Computed values

crystal & space group & theory & calculated widest gap near the Fermi level [eV] & calculated gap between filled and empty levels [eV] \\
\hline
HfSn$_3$O$_8$ & Immm, orthorhombic & DFT (LDA) & 1.701 & 1.701 \\